{"formula": "Rh6Al2B", "sg": "Fm-3m", "xc": "r2SCAN meta-GGA", "mean Bader charge (Rh) [e]": -0.67, "mean Bader charge (Al) [e]": 1.86, "mean Bader charge (B) [e]": 0.29}
{"formula": "barium lutetium cobalt oxide (BaLuCo₄O₇)", "sg": "Pna2₁", "xc": "r²SCAN+U", "mean Bader charge (Ba) [e]": 1.60, "mean Bader charge (Lu) [e]": 2.22, "mean Bader charge (Co) [e]": 1.36, "mean Bader charge (O) [e]": -1.32}
{"formula": "intermetallic CrNi₃Rh₁₂", "sg": "P4/mmm", "xc": "r2SCAN meta-GGA", "mean Bader charge (Cr) [e]": 1.04, "mean Bader charge (Ni) [e]": 0.27, "mean Bader charge (Rh) [e]": -0.15}
{"formula": "scandium gallium telluride (Sc₅Ga₂Te₂)", "sg": "Cmce", "xc": "r2SCAN meta-GGA", "mean Bader charge (Sc) [e]": 1.42, "mean Bader charge (Ga) [e]": -2.00, "mean Bader charge (Te) [e]": -1.56}
{"formula": "tantalum aluminum germanide (TaAlGe)", "sg": "F222", "xc": "r2SCAN meta-GGA", "mean Bader charge (Ta) [e]": 0.21, "mean Bader charge (Al) [e]": 0.83, "mean Bader charge (Ge) [e]": -1.03}
{"formula": "palladium platinum antimonide (PdPt₉Sb₂)", "sg": "P4/mmm", "xc": "r2SCAN meta-GGA", "mean Bader charge (Pd) [e]": 0.12, "mean Bader charge (Pt) [e]": -0.25, "mean Bader charge (Sb) [e]": 1.08}
{"formula": "intermetallic Pd₂AgAu₃", "sg": "P4/mmm", "xc": "r2SCAN meta-GGA", "mean Bader charge (Pd) [e]": 0.07, "mean Bader charge (Ag) [e]": 0.23, "mean Bader charge (Au) [e]": -0.12}
{"formula": "Ca2RhB", "sg": "R3m", "xc": "r²SCAN+rVV10", "mean Bader charge (Rh) [e]": -1.34, "mean Bader charge (B) [e]": -0.40}